Calculated properties

PBEsol ΔSCF on r2SCAN+rVV10 geometries run on hydroxylated anatase TiO2(001) surface (4.7 terminal OH/nm²), O atom (in C6H18N3O3Ti; bonded to O and C, and to Ti of the surface) of the adsorbed product of the step O-Ti(NMe2)3* + O3 → O-Ti(NMe2)2(NMeCH2-OOOH)* (earlier: Ti(NMe2)4 binds at O-H and loses NMe2 as HNMe2), surface coverage 0.78 nm⁻² (remark: its lab check passed, but had no case like this; the real surface's full reconstruction is left out; the product may have lower forms; less sure, as electrons probably drifted into a level that the hole pulls down) finished: O 1s BE (vs. E_vac of the adsorbate-free surface, one-point calibration to experiment) = 538.66 eV, O 1s core-level shift with respect to the substrate line = 2.98 eV
HSE06 ΔSCF on r2SCAN+rVV10 geometries run on α-cristobalite SiO2(101) surface with 4.9 single silanol groups per nm², surface O atom (bonded to H and Si, and to Ta of the adsorbate; donating an H bond to O; level with the adsorbate-free surface's top heavy atom) beside intact adsorbed Ta(OMe)5, surface coverage 0.61 nm⁻² (remark: its lab check passed, but had no case like this) finished: O 1s BE (vs. E_vac of the adsorbate-free surface, one-point calibration to experiment) = 538.99 eV, O 1s core-level shift with respect to the substrate line = 1.04 eV
PBEsol ΔSCF on r2SCAN+rVV10 geometries run on bare Al(111), O atom (bonded to H and C, and to Al of the surface) of intact adsorbed hexafluoroacetylacetone (enol), coverage 0.91 per nm² (remark: its lab check passed, but had no case like this) finished: O 1s core-level binding energy (CLBE, Fermi-level reference, aligned to one measured peak) = 533.85 eV
HSE06 ΔSCF on r2SCAN+rVV10 geometries run on (100)-oriented Si0.5Ge0.5 in the 2×1 dimer reconstruction with one chemisorbed Cl at every dimer atom, O atom (bonded to Ru; one of 2 alike) of intact adsorbed RuO4, surface coverage 0.82 nm⁻² (remark: its lab check passed, but had no case like this; one random arrangement of the alloy; at best metastable, as a reacted form is lower; a bond of the surface opens; less sure, as electrons probably drifted into a level that the hole pulls down) finished: O 1s BE (vs. E_vac of the adsorbate-free surface, one-point calibration to experiment) = 536.16 eV
r2SCAN ΔSCF on r2SCAN+rVV10 geometries run on hydroxylated wurtzite ZnO(0001) surface with 5.6 OH per nm² in bridge sites, surface O atom (bonded to Zn, and to C of the adsorbate; accepting an H bond from O; 0.6 Å above the adsorbate-free surface's top heavy atom) beside intact adsorbed hexafluoroacetylacetone (enol), surface coverage 0.92 nm⁻² (remark: its lab check passed, but had no case like this; the slab has an unscreened polarization field; the slab's own field lowers the top's lines by roughly 0.2 eV against the substrate's; a bond of the surface opens) finished: O 1s BE (vs. E_vac of the adsorbate-free surface, one-point calibration to experiment) = 534.20 eV, O 1s core-level shift with respect to the substrate line = 0.92 eV, O 1s core-level shift excluding final-state screening, relative to the same line of the substrate = -0.14 eV
RPBE ΔSCF on r2SCAN+rVV10 geometries run on bare Pt(111), O atom (bonded to 3 Pt of the surface) of reacted O3 (split into O2 (on Pt) and O (on Pt)), coverage 0.94 per nm² (remark: other products may be lower) finished: O 1s core-level binding energy (CLBE, Fermi-level reference, aligned to one measured peak) = 530.03 eV
HSE06 ΔSCF on r2SCAN+rVV10 geometries run on hydroxylated monoclinic HfO2(-111), with 2.3 terminal OH and 2.3 bridging OH per nm², surface O atom (bonded to Hf, and to Zr of the adsorbate; accepting an H bond from O; level with the adsorbate-free surface's top heavy atom) beside the adsorbed product of the step O-Zr(C5H5)(NMe2)2* + H2O → O-Zr(C5H5)(NMe2)(OH)* + HNMe2 (earlier: ZrCp(NMe2)3 binds at O-H and loses NMe2 as HNMe2), coverage 0.76 per nm² (remark: its lab check passed, but had no case like this; the product may have lower forms) finished: O 1s BE (vs. E_vac of the adsorbate-free surface, one-point calibration to experiment) = 534.81 eV, O 1s core-level shift with respect to the substrate line = -0.38 eV
PBEsol ΔSCF on r2SCAN+rVV10 geometries run on clean m-ZrO2(-111), surface O atom (bonded to 2 Zr, and to Ti of the adsorbate; level with the adsorbate-free surface's top heavy atom; one of 2 alike) beside reacted TiI4 (split into I3Ti (on O and Zr) and I (on Zr)), surface coverage 0.75 nm⁻² (remark: its lab check passed, but had no case like this; other products may be lower) finished: O 1s BE (vs. E_vac of the adsorbate-free surface, one-point calibration to experiment) = 535.59 eV, O 1s core-level shift with respect to the substrate line = 0.25 eV
HSE06 ΔSCF on r2SCAN+rVV10 geometries run on AlN(0001) with H2O adsorbed on a quarter of the first-layer Al atoms and OH on all the others, surface O atom (bonded to H and Al; accepting an H bond from O; level with the adsorbate-free surface's top heavy atom; one of 2 alike) beside reacted Hf(NMe2)4 (turned into C8H26HfN4 (with H2 from the slab, on O)), surface coverage 1.00 nm⁻² (remark: its lab check passed, but had no case like this; the slab has an unscreened polarization field; the surface is metastable, as it has a lower form; the slab's own field lowers the top's lines by roughly 0.55 eV against the substrate's; other products may be lower) finished: O 1s BE (vs. E_vac of the adsorbate-free surface, one-point calibration to experiment) = 535.95 eV
r2SCAN ΔSCF on r2SCAN+rVV10 geometries run on hydroxylated hexagonal La2O3(0001) (10.0 OH/nm²), surface O atom (bonded to H and 2 La, and to Ta of the adsorbate; donating an H bond to O; 0.1 Å above the adsorbate-free surface's top heavy atom) beside the adsorbed product of the step O-H* + Ta(NMe2)5 → O-Ta(NMe2)4* + HNMe2, surface coverage 0.83 nm⁻² (remark: its lab check passed, but had no case like this; one of several forms of this termination; the surface is metastable, as it has a lower form; the product may have lower forms; a little less sure, as it converged slowly) finished: O 1s BE (vs. E_vac of the adsorbate-free surface, one-point calibration to experiment) = 534.64 eV
HSE06 ΔSCF on r2SCAN+rVV10 geometries run on bare, unpassivated amorphous Al2O3, O atom (in C2H3O2; bonded to C, and to Al of the surface) of reacted acetic acid (split into C2H3O2 (on Al) and H (on O)), surface coverage 0.90 nm⁻² (remark: one small patch, and a learned potential made the glass; other products may be lower) finished: O 1s BE (vs. E_vac of the adsorbate-free surface, one-point calibration to experiment) = 538.03 eV, O 1s core-level shift with respect to the substrate line = 1.21 eV
HSE06 ΔSCF on r2SCAN+rVV10 geometries run on fluorinated bixbyite Y2O3(111) slab with 3.1 bridge-site F atoms per nm² of surface, O atom (in C5HF6O2; bonded to C, and to Y of the surface; one of 2 alike) of reacted hexafluoroacetylacetone (enol) (split into C5HF6O2 (on Y) and H (on O)), surface coverage 0.52 nm⁻² (remark: its lab check passed, but had no case like this; other products may be lower; less sure, as electrons probably drifted into a level that the hole pulls down) finished: O 1s BE (vs. E_vac of the adsorbate-free surface, one-point calibration to experiment) = 537.02 eV, O 1s core-level shift with respect to the substrate line = 3.10 eV
RPBE ΔSCF on r2SCAN+rVV10 geometries run on Ir(111), with a quarter layer of O in fcc hollows (2×2), O atom (in C3CoNO4; bonded to C and Co) of reacted Co(CO)3(NO) (split into C2CoNO3 (on Ir) and CO (on Ir and O)), coverage 0.98 per nm² (remark: its lab check passed, but had no case like this; other products may be lower) finished: O 1s core-level binding energy (CLBE, Fermi-level reference, aligned to one measured peak) = 530.79 eV
r2SCAN ΔSCF on r2SCAN+rVV10 geometries run on F-terminated Si(100)-(2×1) (one F per dimer atom), O atom (bonded to 2 Si of the surface; one of 2 alike) of reacted RuO4 (split into O2Ru (on Si) and 2 × O (on Si)), surface coverage 0.85 nm⁻² (remark: its lab check passed, but had no case like this; other products may be lower) finished: O 1s BE (vs. E_vac of the adsorbate-free surface, one-point calibration to experiment) = 537.80 eV
PBEsol ΔSCF on r2SCAN+rVV10 geometries run on clean (100) surface of MgO, O atom (bonded to C and Ti, and to Mg of the surface; one of 4 alike) of intact adsorbed Ti(OiPr)4, surface coverage 0.57 nm⁻² (remark: its lab check passed, but had no case like this) finished: O 1s BE (vs. E_vac of the adsorbate-free surface, one-point calibration to experiment) = 535.56 eV, O 1s core-level shift with respect to the substrate line = 1.53 eV
HSE06 ΔSCF on r2SCAN+rVV10 geometries run on bare β-Si3N4(0001), O atom (in C12H9Co2O6; bonded to C; one of 3 alike) of reacted dicobalt hexacarbonyl tert-butylacetylene (split into C12H9Co2O6 (on N and Si) and H (on N)), coverage 0.67 per nm² (remark: its lab check passed, but had no case like this; the surface is metastable, as it has a lower form; other products may be lower; less sure, as electrons probably drifted into a level that the hole pulls down) finished: O 1s BE (vs. E_vac of the adsorbate-free surface, one-point calibration to experiment) = 538.46 eV